interstitial N at the coincidence interface of tetragonal WSi2(110) with Ta-terminated WC-type TaN(0001), one solute atom per 0.71 nm², matched at 4:9 surface cells, rotated by 0.2°, TaN strained by 3.1% and 2.3%; r²SCAN (remark: not checked against measurements; an idealized interface, with no sites tried inside the TaN; the host has moments that may be an artifact; the conductor would break within itself first); fracture-surface segregation energy of an interstitial solute relative to bulk WSi₂, solute on the WSi₂ side (negative if bound): -4.74 eV